Task: estimate the PBEsol on r2SCAN geometries result for an extra Cu atom in organosilicate glass (SiCOH) with one methyl group to each Si (mean over cells' lowest sites) (remark: not checked against measurements; the glass is a bond-switching model; inside a band).
Answer: (+2/+1) thermodynamic transition level above the valence band edge -0.61 eV

Task: estimate the PBE0-D3(BJ)//ωB97X-D3(BJ) result for gaseous CH2C≡CH (name: propargyl radical).
Answer: adiabatic ionization potential 8.78 eV

Q: What does r2SCAN+rVV10 give for a Hf atom (in C6H17HfN2O2; bonded to 2 N and 2 O, and to 2 O of the surface) of the adsorbed product of the step O-Hf(NEtMe)3* + H2O2 → O-Hf(NEtMe)2(OOH)* + HNEtMe (earlier: Hf(NEtMe)4 binds at O-H and loses NEtMe as HNEtMe) on hydroxylated α-cristobalite SiO2(101) (single silanols, 4.9 OH/nm²) (adsorbed at a surface density of 0.61 × 10¹⁴ per cm²) (remark: the product may have lower forms)?
A: The min. Hf-N bond distance is 2.00 Å, the longest Hf-N bond distance is 2.13 Å, the min. Hf-O bond distance is 2.05 Å, the longest Hf-O bond distance is 2.24 Å, the minimum Hf–O bond distance to the substrate is 1.99 Å and the d_max(Hf–O) to the surface is 2.48 Å.

Task: estimate the rev-vdW-DF2//r2SCAN+rVV10 result for the reaction Ga(CH3)3* → Ga vacancy + Ga(CH3)3(g) at a top Ga atom (originally bonded to 6 F) on GaF3(01-12) (6-fold coordinated site) (cell area 2.01 nm²) (remark: not checked against measurements; a state may be metastable).
Answer: E_des of the etch product 2.59 eV

Q: What does scalar-relativistic Hartree-Fock give for the isolated neutral Na–Sb diatomic system (head-on approach along the lowest potential curve found, at the stated c.m. energy) (remark: not checked against measurements)?
A: The r_min(E = 1000 eV) is 0.514 Å and the r_min(E = 3000 eV) is 0.3438 Å.

Task: estimate the PBEsol ΔSCF on r2SCAN+rVV10 geometries result for a Ge atom (bonded to 3 Rh of the surface) of reacted GeCl4 (split into Ge (on Rh) and 4 × Cl (on Rh)) on bare Rh(111) (coverage 1.01 per nm²) (remark: not checked against measurements; a 3p hole stands in for the 3d one; other products may be lower).
Answer: work-function-corrected Ge 3d5/2 binding energy shift vs. Ge with 4 bonded Cl neighbours in GeCl4 vapour (Φ of the adsorbate-free surface added) -5.32 eV

Task: estimate the r2SCAN result for tetragonal P42/nmc Hf0.5Zr0.5O2 with Dy substituting 6.25% of the cation sites and charge-compensating vacancies on 1.56% of the O sites (no applied stress, one SQS realization with cell contents Hf15Zr15Dy2O63) (remark: not checked against measurements).
Answer: shortest pseudocubic lattice parameter 5.094 Å, median of the three pseudocubic lattice parameters 5.103 Å and longest pseudocubic lattice constant 5.194 Å

Q: What does r2SCAN+rVV10 give for octafluorocyclobutane adsorbed on a free sheet of graphene (molecularly adsorbed at 0.77 per nm²)?
A: The shortest non-bonded adsorbate F to surface C distance is 3.07 Å.

Q: What does RPBE on r2SCAN geometries give for the recoil ejection of F from the surface of initially adsorbate-free W(110) slab with F added at an areal density of 1.2 nm⁻² (0.85 nm² slab at 0 K, outermost F launched along the outward normal, 2 bonds to substrate W) (remark: the same calculation in r2SCAN missed its lab check on differences between elements' cohesive energies)?
A: The energy required to fully detach neutral F without re-optimisation of any atomic positions is 4.71 eV.

Task: estimate the r2SCAN result for an In atom (bonded to 5 O; 2.63 Å from the defect) at interstitial H (charge +1; as a hydroxyl; nearest metals In at 2.6 Å, In at 2.7 Å, Zn at 3.0 Å, Zn at 3.6 Å and Zn at 3.8 Å) in InGaZnO4 (amorphous, low density, 4.75 g/cm³) (remark: such values missed their lab check, which had only other elements; a learned potential made the glass).
Answer: ¹¹⁵In NMR quadrupolar coupling parameter C_Q 322 MHz and electric-field-gradient (EFG) asymmetry η 0.62

Task: estimate the r2SCAN result for fluorine incorporated on the carbon sublattice (F_C) in 4H-SiC (4H, C(h) site, q = -1, F off-site after relaxation).
Answer: interatomic distance between F and the 4th nearest of the silicon atoms neighboring it or its starting position 2.50 Å and radial force constant for the 4th shortest F–Si contact (counting Si atoms neighbouring F or its unrelaxed site) 1.4 eV/Å²

Q: What does r2SCAN give for tetragonal (P42/nmc) Hf0.5Zr0.5O2 with La on 6.25% of the cation sites, Ga on 6.25% of the cation sites and compensating vacancies on 3.12% of the O sites (stress-free, one quasi-random Hf14Zr14La2Ga2O62 cell) (remark: the same calculation in r2SCAN+rVV10 missed its lab check)?
A: The E − E_Pca2_1 is -21.3 meV per formula unit.

Task: estimate the r2SCAN+rVV10 result for an orthorhombic (Pca2_1) HfO2(111) ferroelectric capacitor with N-terminated MoN(0001) electrodes at zero bias (single-domain slab with 6 cation planes, MoN in the NiAs structure strained to fit it, atomically abrupt interfaces, polarization measured from the cubic fluorite structure) (remark: this method missed its lab check; the electrode is strained by up to 5.9%; an electrode reconstructed; includes any change in the interface's bonding).
Answer: ferroelectric modulation of the electron barrier height (polarisation away from minus towards the electrode) 0.25 eV, electron barrier for polarization away from the electrode minus that for polarization toward it, with the difference scaled to a thick film 0.29 eV and effective electrode screening length (λ_eff) 0.040 Å

Task: estimate the r2SCAN+rVV10 result for Ru/Ir(2 ML)/Ru(0001) with the overlayer pseudomorphic, single adatom (remark: functionals disagree on its spin; the added element's arrangement is assumed).
Answer: shortest interatomic distance to Ir at the equilibrium adsorption site (lowest in energy) 2.44 Å, perpendicular height over the clean surface's highest atom, in the most favorable site 1.84 Å, QTAIM (Bader) charge at the minimum-energy site 0.34 e, abs(ms) of the adatom from Hirshfeld partitioning, lowest-energy adsorption site 2.07 μB and energy cost of moving from the fcc to the hcp hollow -0.138 eV

Q: What does RPBE give for (30-32)[1-210] STGB in hcp Ti (remark: not checked against measurements; may depend on the cell's size)?
A: The work of separation into two free surfaces is 3.17 J/m^2.

Q: What does HSE06 on r2SCAN geometries give for a Zn atom (bonded to 4 O; to 5 O without the defect; 3.95 Å from the defect) at an O vacancy (charge +2; the missing O was bonded to 2 In and 2 Zn; nearest metals In at 1.8 Å, Zn at 2.2 Å, Zn at 2.5 Å, In at 2.9 Å and Zn at 3.2 Å) in amorphous InZnO_x (In/Zn = 1/5) (remark: such values missed their lab check; a learned potential made the glass)?
A: The zinc-67 quadrupolar coupling C_Q is 23.0 MHz.

Task: estimate the LAK on r2SCAN geometries result for an In atom (neighbours O at 2.00, 2.05, 2.06 and 2.07 Å; nearest metal Zn at 2.79 Å; 4.63 Å from the defect) at an O vacancy (charge +1; the missing O was bonded to 2 In and 2 Zn; nearest metals In at 2.0 Å, Zn at 2.1 Å, Zn at 2.3 Å, In at 2.8 Å and Zn at 3.2 Å) in amorphous phase of In-Ga-Zn-O with 1:3:2 cation stoichiometry (remark: not checked against measurements; a learned potential made the glass; the isotropic part lacks core polarization; this form is never the stable one in HSE06).
Answer: isotropic hyperfine interaction with the indium-115 nucleus 40.5 MHz, principal value of A(¹¹⁵In) with the smallest magnitude 38.9 MHz, principal ¹¹⁵In hyperfine coupling constant of intermediate magnitude 39.1 MHz and principal hyperfine parameter Aii of ¹¹⁵In (largest in magnitude) 43.6 MHz

Q: What does rev-vdW-DF2 on r2SCAN+rVV10 geometries give for the reaction Zr-O + H2O → Zr-OH + H-O of one molecule with one Zr-O bond in a-ZrSiO4 (single site chosen for a low-energy product: bond length 2.02 Å, Zr under attack bound to 6 O, departing O bound to 3 Zr with angles of 92° and 159° to that bond) (remark: barely checked against measurements; a learned potential made the glass; other bonds change too; probably about 0.2 eV too low, to judge by coupled cluster on molecules; the search is unsure in glasses with a metal; includes the molecule's move from another atom, where it may react more easily; the attacked bond doesn't fully break; a higher saddle may lie on the way)?
A: The Ea (from the molecule's lowest state next to the bond) is 1.84 eV.

Q: What does a collision-limit estimate on ωB97M(2)//PBE0-D3(BJ) give for the gas-phase reaction YCp3(AsH3) → YCp3 + AsH3 (remark: not checked against measurements)?
A: The upper limit of log10 k∞ (k∞ in s⁻¹) at 200 °C is 12.8.

Task: estimate the ωB97M-V//ωB97X-D3(BJ) result for gaseous SiH3(OSiMe3) (name: (trimethylsiloxy)silane) (remark: not checked against measurements).
Answer: vertical ionisation energy (VIE) 10.24 eV and adiabatic ionization potential 9.33 eV

Task: estimate the rev-vdW-DF2 result for CCHCH2CHCCCH2CO on Ir(111).
Answer: nearest-neighbour C_ads–Ir_surf distance 1.98 Å, length of the longest C-C bond within the adsorbed species 1.54 Å and carbon–oxygen bond length in the adsorbate 1.21 Å

Q: What does PBEsol (partly with r2SCAN force constants) + T-matrix and Boltzmann transport give for calcium incorporated on the silicon sublattice (Ca_Si) in zinc-blende Ge0.5Si0.5 (ordered structure, charge state -2, off-center Ca, free-carrier scattering neglected, defect concentration 1 × 10²⁰ cm⁻³) (remark: the same calculation in r2SCAN missed its lab check on dopants that give free carriers; from a small supercell, whose images affect the defect strongly; the real, disordered material conducts heat much less well; rough, as an atom is too loosely held to be harmonic)?
A: The lattice thermal conductivity κL at room temperature in the mass-only approximation for defect scattering is 105 W/m-K and the lattice thermal conductivity at room temperature with defect scattering from force-constant changes only is 29.8 W/m-K.

Q: What does rev-vdW-DF2 give for Al(Me-amd)(C2H5)2(ads) → Al(C2H5)2(ads) + Me-amd(ads) on NiAl(110) (Al/Ni-terminated) (Me-amd: N,N'-dimethylacetamidinate) (remark: this method puts whole depositions too far uphill)?
A: The reaction energy relative to isolated adsorbed species, without coadsorbate interactions is 0.12 eV.

Task: estimate the RPBE result for the Σ3 (55-1)/(117)[1-10] asymmetric tilt grain boundary in rock-salt HfN (remark: not checked against measurements).
Answer: EGB 0.965 J/m^2

Q: What does r2SCAN+rVV10 give for the reaction BuCCH → C6H9* + H* (by C-H scission; BuCCH = 1-hexyne) on clean Mo(110) (supercell area of 1.12 nm²) (remark: not checked against measurements)?
A: The ΔE, separated reactants → adsorbed products is -4.71 eV.

Task: estimate the r2SCAN ΔSCF result for an O atom (bonded to 3 Hf at 2.04 to 2.21 Å; 3.1 Å from the defect's centre; 4.3 Å into the monoclinic HfO2(001) from the electrode's outer plane) at Al on Hf's site (2.8 Å into the monoclinic HfO2(001) from the electrode's outer plane) in a stack of monoclinic HfO2(001) sandwiched between Ti3AlC(001) electrodes (remark: atoms' shifts narrowly missed their lab check; one small model of the interface; the stack's own moments are left out; the shift's zero is unsure by a few tenths of an eV).
Answer: O 1s core-level binding-energy shift ΔEB from the mean peak position 3 to 5.5 Å from the metal in monoclinic HfO2(001) with the defect absent -0.43 eV

Q: What does rev-vdW-DF2//r2SCAN+rVV10 give for the reaction O-H* + MoO2Br2 → O-MoOBr2(OH)* on amorphous MoO3 with 4.1 OH per nm² (a model of molybdenum's native oxide) (1.46 nm² cell) (remark: not checked against measurements; one patch of a glass that a learned potential made)?
A: The ΔE, separated reactants → adsorbed products is -0.52 eV.

Q: What does ωB97M-V/SMD//B3LYP-D4 with no outer waters give for the aqueous equilibrium [MoF3(H2O)3] + F⁻ ⇌ [MoF4(H2O)2]⁻ + H2O (remark: this method missed its lab check; the method's mean absolute error on like measurements is 8.1 log units)?
A: The log10 of the stability constant at 25 °C is 13.5 and the standard free energy of reaction (ΔG°_r, 25 °C) is -77.0 kJ mol⁻¹.

Task: estimate the rev-vdW-DF2 result for Al(CH3)2Cl adsorbed on Al/Co-terminated CoAl(110) precovered with 1.9 (EtCp) per nm² (1.6 nm² cell) (remark: this method missed its lab check on clean surfaces; the program warned about an electronic state; it may split as it lands).
Answer: adsorbate binding energy (negative = attractive) -1.59 eV

Task: estimate the LAK ΔSCF on r2SCAN geometries result for an In atom (with a share of the trapped electrons; neighbours O at 2.08, 2.09, 2.24 and 2.29 Å; nearest metal Zn at 2.58 Å; 1.68 Å from the defect) at an O vacancy (charge 0; the missing O was bonded to 3 In and 1 Zn; nearest metals In at 1.7 Å, Zn at 1.8 Å, In at 2.2 Å, In at 3.0 Å and In at 3.3 Å) in amorphous InZnO_x (In/Zn = 2/1) (remark: not checked against measurements; a learned potential made the glass; it may ionize in a larger cell).
Answer: In 3d XPS binding energy shift vs. the mean over In atoms in the defect-free film -1.04 eV

Task: estimate the r2SCAN ΔSCF on r2SCAN+rVV10 geometries result for an N atom (in H9NSi3; bonded to 3 Si, and to Ti of the surface) of reacted trisilylamine (rearranged) on bare TiN(100) (coverage 0.86 per nm²) (remark: not checked against measurements; other products may be lower).
Answer: work-function-corrected N 1s binding energy shift vs. N with 3 bonded Si neighbours in SiH3(NSi2H6) vapour (Φ of the adsorbate-free surface added) -2.96 eV, initial-state N 1s CLS vs N bonded to 3 Si in SiH3(NSi2H6)(g), after adding Φ of the adsorbate-free surface -0.62 eV and core-hole relaxation component of the nitrogen 1s binding energy shift relative to N bonded to 3 Si in an isolated SiH3(NSi2H6) molecule, vacuum-aligned by adding the work function of the adsorbate-free slab -2.34 eV

Q: What does HSE06 give for an In dangling bond (back-bonded to two P and one O) near the HfO2/In-terminated InP(001) interface (0.9 Å into the InP from interface 2, the lower cation-terminated (001) face of InP against HfO2, total charge +1, reaction: In-H + H in a bond of the channel → bare In + H2) (remark: one path at one site in one model; the bonds that change differ from those named; the reactants have a lower arrangement; not checked against measurements)?
A: The energy of the reaction's starting state measured from an isolated uncharged dangling bond, H2 in vacuum and a hole at the InP valence-band top is -0.66 eV.